DFT results

- CuAu-I ordered InGaAs₂ in #115, Hᵢ defect, atomically ordered alloy, minimum-energy site along the migration pathway: hybrid DFT (HSE06) (remark: a rival form or path lies close; not checked against measurements) relaxation volume of the defect with charge +1, electron chemical potential at the VBM 15.1 Å3, Ω_rel for q = +1 with E_F at the conduction-band minimum 31.7 Å3
- tantalum heminitride in #162, Mn_{N} defect, most favorable crystallographically distinct site, rich conditions limited only by the pure elements or spontaneous vacancies, no other intermetallics or compounds included: DFT (r2SCAN) (remark: not checked against measurements) E_sol(Mn), Ta-rich, μ_Mn = E_bulk(Mn) 4.04 eV, E_sol(Mn), N-rich, μ_Mn = E_bulk(Mn) 7.13 eV